Computed values

## intermediate of the gas-phase reaction HCl + Si(NH2)4 → NH3 + SiCl(NH2)3, singlet, whose only reacting bonds are the old Si-N and the new H-N; second reactant: a molecular model of an amino group; surface modeled: silicon nitride
PW6B95-D3(BJ)//ωB97X-D3(BJ) results
remark: not checked against measurements
enthalpy at 298 K relative to the separated reactants: -34.8 kJ/mol

## an intermediate of the gas-phase ligand exchange RhCp(CO)2 + AlH3 → RhH(CO)2 + AlH2Cp, singlet, with both the old and the new bonds, off the path
r2SCAN-D4//ωB97X-D3(BJ) results
remark: not checked against measurements
enthalpy at 298 K relative to the separated reactants: -62.4 kJ/mol

## the reactant complex of the gas-phase reaction MoF6 + Si(NH2)(OSiH3)3 → Mo(NH2)F5 + SiF(OSiH3)3, singlet; second reactant: a molecular model of an amino group on oxide; surface modeled: silicon oxynitride
PW6B95-D3(BJ)//ωB97X-D3(BJ) results
remark: not checked against measurements
enthalpy at 298 K relative to the separated reactants: -54.3 kJ/mol

## intermediate in the gas-phase ligand-exchange reaction HfF4 + Al(CH3)2Cl → HfClF3 + Al(CH3)2F, singlet, with both the old and the new bonds
r2SCAN-D4//ωB97X-D3(BJ) results
remark: not checked against measurements
enthalpy at 298 K relative to the separated reactants: -115.9 kJ/mol

## the product complex of the gas-phase ligand exchange WCl5 + Si2H6 → WHCl4 + SiH3SiH2Cl, doublet
r2SCAN-D4//ωB97X-D3(BJ) results
remark: not checked against measurements; strong spin-orbit coupling is left out
enthalpy at 298 K relative to the separated reactants: -10.4 kJ/mol

## reactant complex of the gas-phase abstraction Pt(CH3)2(cod) + H → Pt(cyclo[CH2CH2CHCHCH2CHCHCH])(CH3)2 + H2, doublet; cod: 1,5-cyclooctadiene
PW6B95-D3(BJ)//ωB97X-D3(BJ) results
remark: not checked against measurements
enthalpy at 298 K relative to the separated reactants: -87.4 kJ/mol

## reactant complex of the gas-phase oxidative addition MoCp2 + SiH2Cl2 → MoH(SiHCl2)Cp2, triplet
r2SCAN-D4//ωB97X-D3(BJ) results
remark: not checked against measurements
enthalpy at 298 K relative to the separated reactants: -13.7 kJ/mol

## an intermediate of the gas-phase ligand exchange Nb(N(CH3)2)5 + AlH3 → NbH(N(CH3)2)4 + AlH2(N(CH3)2), singlet, with both the old and the new bonds
PW6B95-D3(BJ)//ωB97X-D3(BJ) results
remark: not checked against measurements
enthalpy at 298 K relative to the separated reactants: -157.6 kJ/mol

## gas-phase TaF5 + SiHCl3 silylation product complex before separation into Ta(SiCl3)F4 and HF, singlet
ωB97M-V//ωB97X-D3(BJ) results
remark: not checked against measurements
enthalpy at 298 K relative to the separated reactants: 129.5 kJ/mol

## reactant adduct in the vapor-phase protolysis step TaF5 + HCl → TaClF4 + HF, singlet
r2SCAN-D4//ωB97X-D3(BJ) results
remark: not checked against measurements
enthalpy at 298 K relative to the separated reactants: -26.5 kJ/mol

## exit-channel complex of the gas-phase NbCl5 + SiH3 → NbCl4 + SiH3Cl abstraction, doublet
PBE0-D3(BJ)//ωB97X-D3(BJ) results
remark: not checked against measurements
enthalpy at 298 K relative to the separated reactants: -183.5 kJ/mol

## reactant complex of the gas-phase ligand exchange Ir(acac)(CO)2 + AlI3 → IrI(CO)2 + Al(acac)I2, singlet; acac: acetylacetonate
PBE0-D3(BJ)//ωB97X-D3(BJ) results
remark: not checked against measurements
enthalpy at 298 K relative to the separated reactants: -90.6 kJ/mol